Q: What does r2SCAN give for an O atom (bonded to 2 In and 2 Zn; 3.19 Å from the defect) at an O vacancy holding one H (charge +1; as H on metal; the missing O was bonded to 1 In, 2 Ga and 1 Zn; nearest metals Ga at 1.8 Å, Zn at 2.2 Å, In at 2.4 Å, Ga at 3.1 Å and Zn at 3.5 Å) in amorphous InGaZnO_x (In/Ga/Zn molar ratio 2/3/1) (remark: such values missed their lab check; a learned potential made the glass; includes a lasting rearrangement of the glass)?
A: The quadrupole coupling C_Q of ¹⁷O is -3.35 MHz and the field-gradient asymmetry η is 0.89.

Q: What does r2SCAN give for O_i at the Ga core of the perfect 60° dislocation in gallium arsenide [F-43m] (Burgers vector 1/2⟨110⟩, line along ⟨110⟩, glide plane (111), core structure: glide set, with a 5/7 ring and a single period, one defect per 16.0 Å of line)?
A: The distance from O to its nearest atom (in the bulk, charge 0) is 1.75 Å, the Löwdin charge of O (in the bulk, charge 0) is -0.73 e and the relaxation volume (in the bulk, charge 0) is 13.2 Å³.

Q: What does DD-r2SCAN give for Sc on Al's site in alpha-Al2O3 [R-3c] (net spin 1 μB at charge +1 and 0 μB at charge 0)?
A: The transition level above valence band (+1/0) is 1.14 eV and the transition level below conduction band (+1/0) is 9.01 eV.

Task: estimate the r2SCAN+rVV10 result for the band of the O-H stretch of hydrogen-bonded OH bonded to Si (one mode per cell) at the reacting site after the step O-Ru(C5H5)* + HCOOH → O-Ru(O2CH)* + CpH (earlier: RuCp2 binds at O-H and loses Cp as CpH) on (101) surface of α-cristobalite SiO2 with 4.9 Q³ silanols/nm² (1.6 nm² per periodic cell) (remark: not checked against measurements; the product may have lower forms).
Answer: infrared intensity (per cell, field normal to the surface) 210 km/mol

Task: estimate the B2GP-PLYP-D3(BJ)//ωB97X-D3(BJ) result for the gas-phase dissociative electron attachment e⁻ + V(O)Et3 → VEt3 + O⁻ (remark: not checked against measurements).
Answer: thermochemical threshold energy at 0 K 5.92 eV

Q: What does HSE06 give for Te on Si's site next to Zn on Si's site in diamond cubic Si [Fd-3m] (in its lowest form at each charge)?
A: The transition level above the valence band top at a hydrostatic volume change of -1.5% (+1/0) is 0.015 eV, the transition level above the valence band top at a hydrostatic volume change of +1.5% (+1/0) is 0.034 eV and the transition level above the valence band top at +1% strain under uniaxial stress along [110] in the most favourable orientation (+1/0) is 0.016 eV.

Task: estimate the optB88-vdW//rev-vdW-DF2 result for the surface reaction cyclo[CCH2CH2CCHCH2CHCH](ads) → cyclo[CCCH2CH2CCHCH2CH](ads) + H(ads) on Ir(100) (remark: not checked against measurements).
Answer: reaction energy (each species adsorbed separately) -0.49 eV

Q: What does rev-vdW-DF2 give for gaseous GaC8H22N3, the monomer of Ga2(NHtBu)2(NMe2)4 (from the crystal structure (P21/c, Z = 2, primitive cell), Al-analogue packing assumed (hypothetical))?
A: The dipole moment is 0.56 D.

Task: estimate the HSE06 result for Ir_i in monoclinic hafnium oxide [P2_1/c] (charge 0, spin 1/2, about C1 symmetry, nucleus: Hf with 7 O at 2.11 to 2.25 Å and 1 Ir at 2.51 Å, 2.51 Å from the atom with the most spin) (remark: this charge is never the stable one).
Answer: net spin on the atom (in its Voronoi cell) -0.013 electrons, net p spin on the atom (in its PAW sphere) -0.001 electrons and net d spin on the atom (in its PAW sphere) -0.009 electrons

Q: What does r2SCAN give for silicon-doped wurtzite AlN (6.25% of the cation sites) with 2.08% compensating cation vacancies (Al44Si3N48 SQS (one configuration), (0001) film strained biaxially by -1%, homogeneous +P to -P or reverse switching through the layered hexagonal structure) (remark: not checked against measurements)?
A: The switching barrier is 484.1 meV per formula unit, the energy of the reversed state relative to the start, with the dopants left in place is -0.3 meV per formula unit and the spontaneous polarization (half the charge switched along c) is 141.1 μC/cm².

Q: What does rev-vdW-DF2 + harmonic transition-state theory give for S diffusion toward the bulk at the Nb(110) surface (S coverage 1.6 atoms/nm², from the most stable surface site to the most stable subsurface site up to 2.15 Å deep) (remark: not checked against measurements)?
A: The log10 of the rate constant in s⁻¹ (200 °C) is -16.8, the log10 of the rate constant in s⁻¹ (300 °C) is -11.7 and the log10 of the rate constant in s⁻¹ (400 °C) is -8.1.

Q: What does r2SCAN give for a silicon dangling bond with back bonds to two oxygen atoms and one silicon atom near the interface of SiO2 with Si0.75Ge0.25(110) strained to match the silicon lattice (1.4 Å into the amorphous SiO2 from interface 1, total charge 0, reaction: Si• + NH3 → Si-NH2 + H) (remark: one path at one site in one model; the bonds that change differ from those named; the released atom ends up bonded, not free; only one step of a longer route, starting from an intermediate; only H's modes are counted; not checked against measurements)?
A: The zero-point correction to the forward barrier (with hydrogen) is -0.248 eV, the zero-point correction to the forward barrier (with deuterium) is -0.176 eV, the zero-point correction to the reverse barrier (with hydrogen) is -0.048 eV and the zero-point correction to the reverse barrier (with deuterium) is -0.034 eV.

Task: estimate the B3LYP-D4/C-PCM result for the fourth transition state in the aqueous cleavage of the Ti-N bond of TiF3-NHTi(OH)3 (a cluster model of the oxidised surface of a nitride of Ti) by H2O2 (keeping its O-O bond) (3 further explicit waters, etchant at 1 mol/L, a path on which the metal first binds the new group; at this point: Ti-N breaks).
Answer: Ti-N distance (bond to the leaving group) 2.900 Å and magnitude of the imaginary frequency 95 cm-1

Task: estimate the r2SCAN result for an O atom (bonded to 3 Ga; 2.94 Å from the defect) at an O vacancy holding two H (charge 0; as two H on metals; the missing O was bonded to 3 Ga; nearest metals Ga at 1.7 Å, Ga at 2.1 Å, Ga at 2.9 Å, Ga at 3.2 Å and Ga at 3.5 Å) in glassy Ga2O3 (remark: such values missed their lab check; a learned potential made the glass).
Answer: quadrupole coupling C_Q of ¹⁷O 5.17 MHz and field-gradient asymmetry η 0.37

Q: What does ωB97X-D3(BJ) give for the post-reaction complex of the silylation Ti(CH3)Cl3 + SiH2Cl2 → Ti(SiHCl2)(CH3)Cl2 + HCl in the gas phase (singlet state)?
A: The Ti-Cl distance (bond that the reaction breaks) is 2.57 Å, the Ti-Cl Mayer bond order (bond that the reaction breaks) is 0.44, the H-Si distance (bond that the reaction breaks) is 2.78 Å, the H-Si Mayer bond order (bond that the reaction breaks) is 0.00, the Ti-Si distance (bond that the reaction forms) is 2.50 Å and the Ti-Si Mayer bond order (bond that the reaction forms) is 0.89.

Q: What does PBEsol ΔSCF on r2SCAN+rVV10 geometries give for an Al atom (bonded to O and 2 C, and to O of the surface) of intact adsorbed AlMe2(OiPr) on bare MgO(100) (coverage 0.71 per nm²) (remark: its lab check passed, but had no case like this; its calibration, in a metal, may not carry over)?
A: The core-level Al 2p3/2 binding energy (from the vacuum level of the adsorbate-free surface, calibrated to one measured line) is 77.19 eV.

Q: What does r2SCAN+rVV10//rev-vdW-DF2 give for the reaction Rh(CH2CHCHCH2)(Cp)* → Rh(CH2CHCHCH2)* + (Cp)* on Rh(111) precovered with 5.7 NH per nm² (1.57 nm² cell) (remark: the same calculation in rev-vdW-DF2 missed its lab check on clean surfaces' barriers; the slab's lower magnetic state isn't used)?
A: The energy of the transition state relative to the gas-phase reactant is -1.37 eV and the energy of the transition state less that on the clean surface, both relative to the gas is 1.91 eV.

Task: estimate the RPBE at r2SCAN's lattice result for a Ge_Y-O_i pair in cubic yttrium oxide [Ia-3] (charge +1, C1 symmetry, local vibrational mode: the only one found about its light atoms, mainly a stretch of O-O) (remark: its lab check passed, but had no case like this).
Answer: harmonic wavenumber 851 cm-1

Q: What does r2SCAN give for an O atom (bonded to 1 In and 3 Zn; 3.44 Å from the defect) at an O vacancy holding one H (charge -1; as H on metal; the missing O was bonded to 2 In and 2 Zn; nearest metals Zn at 1.7 Å, In at 1.8 Å, Zn at 2.0 Å, In at 2.4 Å and In at 3.5 Å) in amorphous InGaZnO_x (In/Ga/Zn molar ratio 2/1/3) (remark: such values missed their lab check; a learned potential made the glass; it may ionize in a larger cell; metals trap two of the electrons, and in HSE06 such forms are almost never as stable as charge +1)?
A: The quadrupole coupling C_Q of ¹⁷O is -2.60 MHz and the field-gradient asymmetry η is 0.48.

Task: estimate the ωB97X-D3(BJ) result for the gas-phase insertion ZrF4 + SiF2 → Zr(SiF3)F3 (remark: a species has a lower isomer).
Answer: Hirshfeld charge on the Zr in the product 0.93 e and Hirshfeld charge on the Si in the product 0.40 e

Task: estimate the HSE06 result for a Ta_Hf-H_i pair in HZO [Pc] (ordered alloy, lowest-energy configuration for each charge state) (remark: the supercell may bias an open shell's anisotropy; a charge isn't stable at this strain; not checked against measurements).
Answer: change in formation energy at +2% biaxial strain in the (001) plane (charge -1, Fermi level at the valence band top) 74 meV

Q: What does r2SCAN with semicore states give for a Ga atom (bonded to 5 O at 1.83 to 2.19 Å) in gallium zinc oxide (amorphous, 1 Ga per 1 Zn) (defect-free, melt-quenched sample 4) (remark: such values missed their lab check; a learned potential made the glass)?
A: The quadrupole coupling C_Q of ⁷¹Ga is -18.7 MHz.

Task: estimate the r2SCAN+rVV10 result for the band of the Hf-Cl stretch of Cl bonded to Hf (mixed with the motion of the slab's own bonds; one mode per cell) at the reacting site before the step O-HfCl3* + H2O → O-HfCl2(OH)* + HCl (earlier: HfCl4 binds at O-H and loses Cl as HCl) on a-InGaZnO4 with 6.9 surface OH sites per nm² (1.2 nm² per periodic cell) (remark: one small patch, and a learned potential made the glass; other bonds also changed, which the equation doesn't show).
Answer: mean length of the stretching bonds 2.322 Å and Cartesian force constant between the bond's two atoms (along the bond) 15.6 eV/Å²

Task: estimate the r2SCAN result for P42/nmc-phase HfO2 whose cation sites are 6.25% Ho and whose O sites are 1.56% vacant, the vacancies compensating the dopant (no applied stress, one SQS realization with cell contents Hf30Ho2O63) (remark: the same calculation in r2SCAN+rVV10 missed its lab check; the tetragonal cell is distorted, and is tetragonal only on average; linear only in small fields; functionals disagree widely; the atoms moved further after the cell was relaxed, which leaves some stress).
Answer: mean static permittivity (at fixed strain) 46.1, lowest principal static permittivity (at fixed strain) 20.5, middle principal static permittivity (at fixed strain) 41.7 and highest principal static permittivity (at fixed strain) 76.0

Q: What does r2SCAN+rVV10 with HSE06 band edges give for Ag_Mo in 3R-molybdenum disulfide [R3m] (remark: less sure for a partly filled d or f shell)?
A: The transition level above valence band (0/-1) is 0.58 eV and the transition level below conduction band (0/-1) is 0.85 eV.

Task: estimate the HSE06 on r2SCAN+rVV10 geometries result for Gd-doped m-HfO2 (P21/c), 6.25 cat% Gd, with 1.56% compensating O vacancies (epitaxially strained to the (001) plane of the polar phase at +1% biaxial strain, in its own lowest-energy orientation, single Hf30Gd2O63 SQS) (remark: not checked against measurements).
Answer: energy relative to the polar Pca21 film -47.4 meV per formula unit

Task: estimate the r2SCAN+rVV10//rev-vdW-DF2 result for the reaction Cu(dmap)2(g) + 2 [Al(CH3)2Cl]2(g) → Cu(s) + 2 Al(dmap)(CH3)2(g) + 2 Al(CH3)Cl2(g) + 2 CH3(g) (dmap: 1-dimethylamino-2-propoxide) (remark: this method missed its lab check, putting depositions too far uphill).
Answer: electronic reaction energy 1.61 eV, reaction free energy with each gas at 1 bar (200 °C) -0.84 eV, reaction free energy with each gas at 1 bar (300 °C) -1.29 eV and reaction free energy with each gas at 1 bar (400 °C) -1.74 eV

Task: estimate the r2SCAN result for an O atom (bonded to 4 In; 2.76 Å from the defect) at an O vacancy with one H 2.4 Å away (charge -1; as H on metal; the missing O was bonded to 1 In and 2 Zn; the metals nearest to the vacant site are Zn at 1.5 Å, Zn at 1.6 Å, In at 2.4 Å, Zn at 2.8 Å and Zn at 2.9 Å) in amorphous InGaZnO_x (In/Ga/Zn molar ratio 5/1/6) (remark: not checked against measurements; a learned potential made the glass; it may ionize in a larger cell; metals trap two of the electrons, and in HSE06 such forms are almost never as stable as charge +1; without the cell's charged background, about 0.2 eV higher per unit of positive charge; with the core hole its sign may differ).
Answer: initial-state O 1s binding-energy shift (relative to its element's mean in the defect-free film) 0.34 eV and initial-state O 1s binding-energy shift (relative to the same atom without the defect) 0.29 eV

Task: estimate the ωB97M-V/SMD//B3LYP-D4 result for the aqueous cleavage of the Si-O bond of SiF3-OTi(OH)3 (a cluster model of a silicate of Ti) by water (3 further explicit waters, in pure water, associative path) (remark: this method missed its lab check; the vibrations don't confirm a saddle; the metal has fewer neighbors than in many solids, so may react far more easily than its film; the metal may hold too few waters; forms with a further bridge, which can be much lower, were left out).
Answer: gas-phase electronic part of the Gibbs energy barrier at 25 °C 11.1 kJ/mol, continuum solvation part of the Gibbs energy barrier at 25 °C 55.3 kJ/mol, zero-point part of the Gibbs energy barrier at 25 °C -10.8 kJ/mol, thermal enthalpy part of the Gibbs energy barrier at 25 °C 2.3 kJ/mol and entropic (-TΔS) part of the Gibbs energy barrier at 25 °C -6.8 kJ/mol

Q: What does TASK on r2SCAN geometries give for the F-43m ZnSe host with sodium incorporated at 1.56% of the zinc lattice positions (3.4×10²⁰ cm⁻³) (periodically repeated neutral dopants, lattice constants fixed at the undoped r2SCAN values, no SOC) (remark: not checked against measurements)?
A: The shift of the valence band edge on doping (aligned at the host's cores) is 0.051 eV, the spectral weight kept by the valence band edge is 91 %, the share of the valence band edge on Na is 0.1 %, the shift of the conduction band edge on doping (aligned at the host's cores) is 0.046 eV, the spectral weight kept by the conduction band edge is 97 % and the share of the conduction band edge on Na is 0.0 %.

Task: estimate the r2SCAN+rVV10 result for one triplet O2 molecule in a-SiOₓ (x = 1.5, Si44O66 model) (static geometry at the minimum-energy site of one simulation cell, centre 2.99 Å from the closest atom of the guest-free glass, closest contact O···O = 2.93 Å) (remark: the glass is a bond-switching model; the search can miss sites where the gas takes an electron or reacts).
Answer: harmonic wavenumber of the guest with the glass held still (highest mode) 1630 cm-1, harmonic wavenumber of the guest with the glass held still (2nd highest mode) 110 cm-1, harmonic wavenumber of the guest with the glass held still (3rd highest mode) 90 cm-1, harmonic wavenumber of the guest with the glass held still (4th highest mode) 60 cm-1, harmonic wavenumber of the guest with the glass held still (5th highest mode) 60 cm-1 and harmonic wavenumber of the guest with the glass held still (6th highest mode) 40 cm-1

Q: What does HSE06 give for potassium on the titanium site in tetragonal PbTiO3 (remark: the host's gap is unsure)?
A: The transition level above valence band (-1/-3) is 0.47 eV and the transition level below conduction band (-1/-3) is 2.65 eV.